We ran PET-OMat-S (machine-learned potential) on AgBiS (space group #62) (remark: without LO-TO splitting) and found that its highest zone-center phonon is 295 cm⁻¹. We ran PET-OMat-S+D3(BJ) (machine-learned potential) on Hf2ZrS5Se (space group #8) (remark: without LO-TO splitting) and found that its highest zone-center phonon is 331 cm⁻¹. When Mg3Sn (space group P63/mmc) is calculated with DFT-PBEsol (remark: without LO-TO splitting), the highest zone-center phonon is 253 cm⁻¹. We ran DFT (LDA) on In3Al2P4As (space group #160) (remark: without LO-TO splitting) and found that its highest zone-center phonon is 449 cm⁻¹. We ran MACE-MPA-0 (machine-learned potential) on CoNiCdGe (space group #99) (remark: without LO-TO splitting) and found that its highest zone-center phonon is 208 cm⁻¹. When Ga2AlPAs2 (space group #156) is calculated with PET-OMAD-S (machine-learned potential) (remark: without LO-TO splitting), the highest zone-center phonon is 418 cm⁻¹. We ran DFT-PBE on HfZrN2 (space group #123) (remark: without LO-TO splitting) and found that its highest zone-center phonon is 499 cm⁻¹. When Ti2NP (space group #166) is calculated with DFT-PBE (remark: without LO-TO splitting), the highest zone-center phonon is 508 cm⁻¹. We ran DFT-PBEsol on MgSn2Br6 (space group #162) (remark: without LO-TO splitting) and found that its highest zone-center phonon is 203 cm⁻¹. We ran DFT-PBE on Li2TaNbO6 (space group #38) (remark: without LO-TO splitting) and found that its highest zone-center phonon is 861 cm⁻¹. We ran PET-OMat-S (machine-learned potential) on PdAu4 (space group C2/m) (remark: without LO-TO splitting) and found that its highest zone-center phonon is 157 cm⁻¹. When In2GaSb3 (space group #156) is calculated with PET-OMAD-S (machine-learned potential) (remark: without LO-TO splitting), the highest zone-center phonon is 201 cm⁻¹. When Ga2TeSe (space group #156) is calculated with PET-OMat-S+D3(BJ) (machine-learned potential) (remark: without LO-TO splitting), the highest zone-center phonon is 285 cm⁻¹. When Cs5Sr2Sb3 (space group #139) is calculated with SevenNet-l3i5 (machine-learned potential) (remark: without LO-TO splitting), the highest zone-center phonon is 102 cm⁻¹. When TiPtSi2 (space group #31) is calculated with PET-MAD-S 1.6 (machine-learned potential) (remark: without LO-TO splitting), the highest zone-center phonon is 378 cm⁻¹. We ran MACE-MPA-0+D3(BJ) (machine-learned potential) on GeCr2SiTe6 (space group #146) (remark: without LO-TO splitting) and found that its highest zone-center phonon is 400 cm⁻¹. We ran MACE-MPA-0 (machine-learned potential) on FeCo6 (space group #166) (remark: without LO-TO splitting) and found that its highest zone-center phonon is 233 cm⁻¹. When Zr4CuHg (space group #123) is calculated with DFT-PBE (remark: without LO-TO splitting), the highest zone-center phonon is 194 cm⁻¹. When Ti2SiGe (space group #11) is calculated with DFT-PBEsol (remark: without LO-TO splitting), the highest zone-center phonon is 455 cm⁻¹. When Ni3Ge2 (space group P-6m2) is calculated with DFT-PBEsol (remark: without LO-TO splitting), the highest zone-center phonon is 346 cm⁻¹. When ZnGePAs (space group R3m) is calculated with PET-MAD-S 1.6 (machine-learned potential) (remark: without LO-TO splitting), the highest zone-center phonon is 374 cm⁻¹. When PdPtTe2 (space group #164) is calculated with PET-OMAD-S (machine-learned potential) (remark: without LO-TO splitting), the highest zone-center phonon is 176 cm⁻¹. When FeNi2 (space group #10) is calculated with EAM (force field) (remark: without LO-TO splitting), the highest zone-center phonon is 466 cm⁻¹. When MnZnSe2 (space group #164) is calculated with DFT-PBEsol (remark: without LO-TO splitting), the highest zone-center phonon is 204 cm⁻¹. We ran PET-OMat-S (machine-learned potential) on KMnFeAs2 (space group #67) (remark: without LO-TO splitting) and found that its highest zone-center phonon is 294 cm⁻¹. When Zn5SeTe4 (space group #160) is calculated with PET-MAD-S 1.6 (machine-learned potential) (remark: without LO-TO splitting), the highest zone-center phonon is 220 cm⁻¹. When NiCuAl2 (space group P4/mmm) is calculated with PET-OMat-S (machine-learned potential) (remark: without LO-TO splitting), the highest zone-center phonon is 346 cm⁻¹. When Mn2Fe3 (space group #12) is calculated with MEAM (force field) (remark: without LO-TO splitting), the highest zone-center phonon is 265 cm⁻¹. We ran PET-OMAD-S (machine-learned potential) on HfPtSi2 (space group Pmn21) (remark: without LO-TO splitting) and found that its highest zone-center phonon is 369 cm⁻¹. We ran PET-MAD-S 1.6+D3(BJ) (machine-learned potential) on GaAl4Sb5 (space group #160) (remark: without LO-TO splitting) and found that its highest zone-center phonon is 328 cm⁻¹. We ran DFT-PBE on SnSi5C6 (space group #157) (remark: without LO-TO splitting) and found that its highest zone-center phonon is 847 cm⁻¹. When As4P3I3 (space group #8) is calculated with PBE+D3(BJ) (remark: without LO-TO splitting), the highest zone-center phonon is 354 cm⁻¹.